PBEsol+D3 predicts that a neutral antimony vacancy (site 1 of 2) in ordered InP0.5Sb0.5 (#160) (32-atom supercell, referenced to the pure elements) (remark: doubtful: it includes the strain energy of another functional's geometry) has a ΔEf of 1.73 eV.
DFT-LDA predicts that a neutral S vacancy (site 2 of 3) in WMoS3Se (P3m1) (24-atom cell, from the pure elements) (remark: doubtful: it includes the strain energy of another functional's geometry) has a ΔEf of 3.51 eV.
GGA-PBEsol gives neutral aluminum on the magnesium site in MgAl2 (#227) (Mg-rich case, periodic cell with 48 atoms) (remark: doubtful) a ΔEf of 0.44 eV.
GGA-PBEsol gives a neutral tantalum vacancy (site 3 of 3) in Ta2NbN3 (#25) (24-atom supercell, referenced to the pure elements) a ΔEf of 5.27 eV.
MACE-MPA-0 (machine-learned potential) predicts that a neutral oxygen vacancy (next to 4 Y) in yttrium ruthenate pyrochlore (44-atom supercell, referenced to the pure elements) has a ΔEf of 5.77 eV.
PET-OMat-S+D3(BJ) (machine-learned potential) predicts that a neutral Te vacancy (site 2 of 6) in Bi3SbTe6 (Cm) (30-atom cell, from the pure elements) has a ΔEf of 1.96 eV.
r²SCAN predicts that a neutral hafnium vacancy (site 1 of 2) in ordered Hf0.75Zr0.25O2 (#121) (24-atom supercell, referenced to the pure elements) (remark: doubtful: it includes the strain energy of another functional's geometry) has a ΔEf of 18.78 eV.
PET-MAD-S 1.6 (machine-learned potential) predicts that neutral selenium on the sulfur site (site 3 of 5) in NbMo3S5Se3 (#156) (36-atom supercell, referenced to the pure elements) (remark: doubtful: it includes the strain energy of another functional's geometry) has a ΔEf of 0.59 eV.
DFT-LDA predicts that a neutral titanium vacancy in zinc-blende titanium(IV) carbide (#216) (Ti-rich case, periodic cell with 32 atoms) has a ΔEf of 8.31 eV.
revTPSS gives a neutral Sn vacancy in MgCuSn (F-43m) (24-atom cell, from the pure elements) (remark: doubtful: it includes the strain energy of another functional's geometry) a ΔEf of 2.58 eV.
MS2 gives a neutral Ge interstitial in GeSi15 (Cm) (48-atom cell, Si-rich) (remark: doubtful: it includes the strain energy of another functional's geometry) a ΔEf of 1.09 eV.
GGA-PBE predicts that neutral silicon on the zirconium site in zirconium(IV) silicate (#141) (36-atom supercell, referenced to the pure elements) (remark: doubtful: it includes the strain energy of another functional's geometry) has a ΔEf of 6.72 eV.
GGA-PBEsol predicts that a neutral Sb-on-Bi antisite in Ge2BiSbTe5 (Cm) (36-atom cell, from the pure elements) has a ΔEf of 0.16 eV.
MACE-MPA-0 (machine-learned potential) gives a neutral oxygen vacancy in rutile-type zirconium(IV) oxide (#136) (O-rich case, periodic cell with 24 atoms) a ΔEf of 6.02 eV.
optB86b-vdW gives a neutral Ga vacancy (site 3 of 3) in Ga7Te10 (R32) (34-atom cell, Te-rich) (remark: doubtful: it includes the strain energy of another functional's geometry) a ΔEf of 1.02 eV.
MACE-MPA-0 (machine-learned potential) gives the neutral arsenic self-interstitial in ordered In0.5Ga0.5As (#156) (36-atom supercell, referenced to the pure elements) a ΔEf of 1.70 eV.
WC predicts that a neutral Ga vacancy (next to 4 As) in Ga2Al2As3Sb (R3m) (32-atom cell, from the pure elements) (remark: doubtful: it includes the strain energy of another functional's geometry) has a ΔEf of 2.77 eV.
GGA-PBE gives a neutral titanium vacancy in tetragonal dizinc titanate (28-atom supercell, referenced to the pure elements) a ΔEf of 13.18 eV.
r2SCAN+rVV10 gives neutral molybdenum on the rhenium site (site 2 of 2) in Re3MoO12 (#123) (32-atom supercell, referenced to the pure elements) (remark: doubtful: it includes the strain energy of another functional's geometry) a ΔEf of -1.68 eV.
optB88-vdW gives a neutral Sr vacancy in BaSrZrGeO6 (F-43m) (40-atom cell, from the pure elements) (remark: doubtful: it includes the strain energy of another functional's geometry) a ΔEf of 8.89 eV.
GGA-PBE gives neutral silver on the antimony site in beta-AgMgSb (24-atom supercell, referenced to the pure elements) (remark: doubtful) a ΔEf of 0.52 eV.
SevenNet-l3i5 (machine-learned potential) gives a neutral fluorine vacancy in rutile magnesium difluoride (Mg-rich case, periodic cell with 24 atoms) a ΔEf of 2.09 eV.
PET-OMAD-S (machine-learned potential) gives neutral tin on the germanium site (site 1 of 5) in ordered Sn0.1Si0.4Ge0.5 (#44) (30-atom supercell, referenced to the pure elements) a ΔEf of 0.32 eV.
r2SCAN+D3(BJ) gives neutral tungsten on the molybdenum site (site 1 of 3) in ordered W0.25Mo0.75S2 (#25) (24-atom supercell, referenced to the pure elements) a ΔEf of 0.20 eV.